Tb₄Mn₇Si₆ in Im3̄m; PBE; lattice constant a 8.281 Å
LuF₃ (lutetium trifluoride) in P3̄m1, -1.2% [0001] uniaxial strain; PBE (remark: doubtful); lattice constant a 3.877 Å; lattice constant c 4.201 Å; mean distance to the nearest neighbour 2.192 Å; shortest distance from Lu to its first shell of neighbours 2.100 Å; longest distance from Lu to its first shell of neighbours 2.283 Å